Calculations on interstitial Pd in amorphous Ir₄₅Ta₅₅ (relaxation started from the biggest holes in the network, averaged over sites) with DFT-r2SCAN (remark: this method missed its lab check; a learned potential made the glass; single hops understate the barrier to diffusion) yield a minimum migration energy for one hop of 1.51 eV.

With PBEsol on r2SCAN geometries, we obtain for an extra Nb atom in amorphous Ni55W45 (relaxed from the largest voids, mean over sites) (remark: the same calculation in r2SCAN missed its lab check; a learned potential made the glass; other atoms move most in some hops; single hops understate the barrier to diffusion) a minimum migration energy for one hop of 2.76 eV.

Calculations on an extra Li atom in amorphous MoN (relaxed from the largest voids, mean over sites) with RPBE on r2SCAN geometries (remark: the same calculation in r2SCAN missed its lab check; a learned potential made the glass; the glass settled further at some sites; single hops understate the barrier to diffusion) yield a minimum migration energy for one hop of 0.88 eV and a saddle-point energy of the lowest-barrier hop relative to bulk Li of 0.15 eV.

Calculations on interstitial In in amorphous TaC (relaxation started from the biggest holes in the network, averaged over sites) with DFT-r2SCAN (remark: this method missed its lab check; a learned potential made the glass; the glass settled further at some sites; other atoms move most in some hops; some hops don't start from their lowest state; single hops understate the barrier to diffusion) yield a minimum migration energy for one hop of 1.78 eV and a saddle-point energy of the lowest-barrier hop relative to bulk In of 2.96 eV.

Calculations on interstitial Na in amorphous Ru₅₀Zr₅₀ (relaxation started from the biggest holes in the network, averaged over sites) with DFT-r2SCAN (remark: this method missed its lab check; a learned potential made the glass; single hops understate the barrier to diffusion) yield a minimum migration energy for one hop of 1.42 eV.

With PBEsol on r2SCAN geometries, we obtain for interstitial La in amorphous W₅₀Si₂₀N₃₀ (relaxation started from the biggest holes in the network, averaged over sites) (remark: the same calculation in r2SCAN missed its lab check; a learned potential made the glass; other atoms move most in some hops; some hops end in hardly any well; single hops understate the barrier to diffusion) a minimum migration energy for one hop of 3.11 eV and a saddle-point energy of the lowest-barrier hop relative to bulk La of 1.26 eV.

Calculations on interstitial V in amorphous Ta₅₀N₃₂O₁₈ (relaxation started from the biggest holes in the network, averaged over sites) with DFT-r2SCAN (remark: this method missed its lab check; a learned potential made the glass; other atoms move most in some hops; some hops don't start from their lowest state; single hops understate the barrier to diffusion) yield a minimum migration energy for one hop of 0.86 eV.

With DFT-r2SCAN, we obtain for interstitial Zr in amorphous Ta₄₀W₃₅Si₂₅ (relaxation started from the biggest holes in the network, averaged over sites) (remark: this method missed its lab check; a learned potential made the glass; some hops don't start from their lowest state; other atoms move most in some hops; the glass settled further at some sites; single hops understate the barrier to diffusion) a minimum migration energy for one hop of 1.97 eV and a saddle-point energy of the lowest-barrier hop relative to bulk Zr of 3.32 eV.

With RPBE on r2SCAN geometries, we obtain for interstitial Sb in amorphous Ni₆₀Nb₄₀ (relaxation started from the biggest holes in the network, averaged over sites) (remark: the same calculation in r2SCAN missed its lab check; a learned potential made the glass; single hops understate the barrier to diffusion) a minimum migration energy for one hop of 1.57 eV.

With DFT-r2SCAN, we obtain for interstitial Pd in amorphous Ta₅₀C₂₅N₂₅ (relaxation started from the biggest holes in the network, averaged over sites) (remark: this method missed its lab check; a learned potential made the glass; the glass settled further at some sites; single hops understate the barrier to diffusion) a minimum migration energy for one hop of 1.78 eV and a saddle-point energy of the lowest-barrier hop relative to bulk Pd of 2.23 eV.

With PBEsol on r2SCAN geometries, we obtain for interstitial Mg in amorphous Ru₅₀Zr₅₀ (relaxation started from the biggest holes in the network, averaged over sites) (remark: the same calculation in r2SCAN missed its lab check; a learned potential made the glass; some hops end in hardly any well; single hops understate the barrier to diffusion) a minimum migration energy for one hop of 1.26 eV.

Calculations on interstitial Zn in amorphous WSi₂ (relaxation started from the biggest holes in the network, averaged over sites) with RPBE on r2SCAN geometries (remark: the same calculation in r2SCAN missed its lab check; a learned potential made the glass; some hops end in hardly any well; the glass settled further at some sites; other atoms move most in some hops; single hops understate the barrier to diffusion) yield a minimum migration energy for one hop of 0.92 eV and a saddle-point energy of the lowest-barrier hop relative to bulk Zn of 1.20 eV.